Calculations on a (10-11)-oriented surface of rhombohedral AlCu (R-3m) (4.8 Å thick film) with DFT (r2SCAN) (remark: doubtful: it includes the strain energy of another functional's geometry) yield a specific surface energy of 1.11 J/m^2.
With MS2, we obtain for a neutral gallium interstitial (Ga_i) in monoclinic ordered In0.5Ga0.25Al0.25N (Pm) (32-site supercell, all Δμ = 0 relative to the elemental phases) (remark: doubtful: it includes the strain energy of another functional's geometry) a ΔE_f of 4.35 eV.
Calculations on an antimony atom occupying a tungsten lattice site (Sb_W) in a sheet of Te2W (1/12 substitution) with RPBE (remark: doubtful) yield a cell spin magnetic moment of 1 μ_B.
Calculations on a neutral vacant nitrogen site (Va_N) (site 3 of 3) in orthorhombic N5Sc4Y (Immm) (30-site supercell, all Δμ = 0 relative to the elemental phases) with DFT-PBE yield a ΔE_f of 3.16 eV.
Calculations on orthorhombic Co3Ni3P4 (Pmm2) with DFT-PBE (remark: doubtful: the average over energy may be far from the value at the Fermi level itself, and can even change the other way) yield a D(E) averaged from about 0.4 eV below to about 0.4 eV above E_F of 0.417 states/eV per atom.
With optB88-vdW, we obtain for trigonal ordered SnS1.5Se0.5 (P3m1) a calculated maximum gap around the Fermi energy of 0.611 eV and a calculated electronic gap between occupied and empty levels of 0.611 eV.
With HSE06@PBE, we obtain for a (100)-oriented surface of tetragonal AlAs3In2 (I-4m2) (4.2 Å thick film) a calculated lowest direct bandgap of 2.262 eV.
Calculations on Cd substituting for Al (site 2 of 2) in InAl3As4 (I4/mmm) (1 in 12) with DFT-PBEsol yield an a-axis lattice constant of 5.395 Å, a lattice constant c of 10.75 Å, a ⟨d⟩ from the doped site to its 6 NNs of 2.759 Å and a relative change in volume per atom of 0.924 %.
Calculations on the (100) surface of WMoSi4 (C2/m) (15.6 Å film) with RPBE yield a D(E) averaged from about 0.2 eV below to about 0.2 eV above E_F of 0.286 states/eV per atom.
Calculations on a (001)-oriented surface of orthorhombic GeRh (Pnma) (12.9 Å thick film) with DFT (r2SCAN) (remark: doubtful: it includes the strain energy of another functional's geometry) yield a specific surface energy of 1.69 J/m^2.
Calculations on monoclinic ordered In0.5Ga0.5Sb0.5P0.5 (Cm) with DFT (r2SCAN) (remark: doubtful: it includes the strain energy of another functional's geometry) yield an energy of mixing ΔE_mix (reference states: InGaSb2 and InGaP2, both in space group P3m1) of 6.456 meV/atom.
With DFT (r2SCAN), we obtain for a (110)-oriented surface of orthorhombic CoFe2Ni (Pmmm) (4.0 Å thick film) a net magnetic moment μ of 2.12 Bohr magnetons per atom.
With PET-OMAD-S (machine-learned potential), we obtain for LuSc2N3 (P-3m1) an E_form of -1.93 eV/atom.
Calculations on a neutral Nb vacancy (next to 6 Se) in Nb2SSe3 (P3m1) (24-atom cell, from the pure elements) with r2SCAN+rVV10 (remark: doubtful: it includes the strain energy of another functional's geometry) yield a ΔE_f of 4.49 eV.
With PET-OMat-S+D3(BJ) (machine-learned potential), we obtain for a sheet of monoclinic Hf2S6Ti (C2/m) (2 layers thick) a cleavage energy E_cl of 0.44 J/m^2.
With DFT-PBEsol, we obtain for the (110) surface of TiTaGe2Si2 (F222) (8.5 Å film) a nearest-neighbor distance averaged over all atoms of 2.540 Å, a height difference between the highest and lowest nuclei in the film of 7.670 Å and a minimum interatomic distance of 2.497 Å.
Calculations on orthorhombic Al2InN4Y (Cmmm) with PW91 yield an electron band mass of 0.14 m_e.
Calculations on a (010)-oriented surface of orthorhombic CoFe3NiPd (Amm2) (5.6 Å thick film) with DFT-PBE yield a net magnetic moment μ of 1.94 Bohr magnetons per atom.
Calculations on orthorhombic MoTaW2 (Ama2) with MS2 (remark: doubtful: it includes the strain energy of another functional's geometry) yield an energy of mixing ΔE_mix (reference states: WMo and WTa, both in space group Ama2) of 8.322 meV/atom.
With MACE-MPA-0 (machine-learned potential), we obtain for a neutral tin-on-titanium antisite (Sn_Ti) in trigonal Se6Sn2Ti (P-3m1) (36-site supercell, all Δμ = 0 relative to the elemental phases) (remark: doubtful: it includes the strain energy of another functional's geometry) a ΔE_f of 2.24 eV.
With hybrid DFT (HSE06), we obtain for a (10-10) film of CdSe (about 11 Å thick, with tellurium in place of the outermost selenium) an ionisation energy of 5.53 eV.
With DFT (r2SCAN), we obtain for cubic AgCs2F6Ga (Fm-3m) (remark: doubtful: it includes the strain energy of another functional's geometry) an E_form of -2.68 eV/atom.
Calculations on trigonal Cd3Hg3S3SeTe2 (P31m) with DFT-PBEsol yield a bulk modulus B_0 of 50 GPa.
Calculations on rhombohedral ordered Mg0.5Hg0.5Se0.5Te0.5 (R3m) with DFT-PBEsol yield a lowest optical-branch frequency at the BZ center (negative for an imaginary mode) of 20.20 1/cm.
With DFT-PBEsol, we obtain for a neutral Mg-on-Zn antisite in Mg3ZnO4 (Cmmm) (under -1% of biaxial strain in the (001) plane ({110} on the underlying cubic axes), 32-atom cell, from the pure elements) a ΔE_f of -2.88 eV.
Calculations on the (100) surface of CoNiSi4 (P4/nmm) (7.5 Å film) with DFT (LDA) (remark: doubtful: it includes the strain energy of another functional's geometry) yield a specific surface energy of 1.88 J/m^2.
Calculations on As substituting for Se in a sheet of FeSe (25% As) with DFT-PBE yield a DOS spin polarization near E_F of -37.16 %.
With rev-vdW-DF2, we obtain for a sheet of SnGeSSe (Pmc21) (4 layers) a calculated lowest direct bandgap of 0.865 eV.
With SevenNet-0 (machine-learned potential), we obtain for monoclinic Co5Fe (Cm) a volume per atom of 11.0 Å³ per atom.
Calculations on a (0001)-oriented surface of layered hexagonal AlN (10.5 Å thick film) with DFT (LDA) (remark: doubtful: it includes the strain energy of another functional's geometry) yield a specific surface energy of 1.18 J/m^2.
With DFT-PBEsol, we obtain for a (11-20)-oriented surface of hexagonal C2WZr (P-6m2) (4.6 Å thick film) a specific surface energy of 3.47 J/m^2.
With DFT (LDA), we obtain for cubic ordered SrZr0.25Ti0.75O3 (Im-3m) a calculated VBM–CBM gap of 1.94 eV.